Computed values

According to rev-vdW-DF2, TiNI* decomposition to TiI* + N* on the mixed N–Ti termination of TiN(100) (remark: this method puts whole depositions too far uphill) has a reaction energy (each species adsorbed separately) of 2.97 eV.
At the r²SCAN level, an In atom (bonded to 5 O at 2.04 to 2.24 Å) (the lower in coupling of 2 such) in amorphous In-Zn oxide (In:Zn = 2:1) (defect-free, quenched sample 2) (remark: such values missed their lab check, which had only other elements; a learned potential made the glass) shows a quadrupole coupling C_Q of ¹¹⁵In of 113 MHz and a field-gradient asymmetry η of 0.42.